First-principles data

| Crystal | Symmetry | System | Method | Remark | Result |
|---|---|---|---|---|---|
| Sc5Pt4Ga | #123 | - | PET-OMat-S (machine-learned potential) | without LO-TO splitting | highest zone-center phonon 273 cm⁻¹ |
| Ti4MnAu3 | #123 | - | MACE-MPA-0 (machine-learned potential) | - | elastic constant C44 47.25 GPa; Poisson's ratio (Hill average) 0.386; longitudinal speed of sound in a polycrystal 3.958 km/s; transverse speed of sound in a polycrystal 1.703 km/s; elastic Debye temperature 226.4 K |
| Cs4TaV3N8 | #115 | - | PBEsol | - | formation energy -0.91 eV per atom |
| RbRuS2 | C2/c | - | TM | doubtful: it includes the strain energy of another functional's geometry | formation energy -0.68 eV per atom |
| ordered Hf2.5Ti0.5Rh4In | #10 | (100)-plane biaxial strain: +2.4% | HSE06 | - | calculated band gap 0.00 eV |
| Ruddlesden-Popper Ba2ZrO4 | I4/mmm | +1% uniaxial strain along [001] | HSE06 | - | onset of strong absorption (10 per μm) 5.710 eV; reflectance at 589 nm 10.66 %; refractive index at 589 nm 1.970; extinction coefficient at 589 nm 0.000; refractive index at 193 nm 2.699; extinction coefficient at 193 nm 0.553 |
| PrBr3 | Cmcm | - | B1WC | - | largest spin moment on one atom 1.909 μB |
| lanthanum zirconate pyrochlore | - | - | HSE06 | - | calculated smallest direct gap 5.658 eV |
| Zr5Se4 | #87 | - | optB88-vdW | - | volume 22.2 Å³ per atom |
| L10-ordered MnGa | - | under uniaxial strain of +1% in the [110] direction | LDA | not the ground state | density of states within about 0.4 eV of the Fermi level 1.269 states/eV per atom; largest spin moment on one atom 2.698 μB |
| HfZr2VN4 | #5 | - | PBEsol | - | magnetic moment 0.14 μB per atom |
| Fe2Ni3Ge | #164 | - | LDA | doubtful: the cells may differ in a second way, such as a distortion that only some of them made, so their differences needn't come from the stated change | magnetic moment 0.86 μB per atom |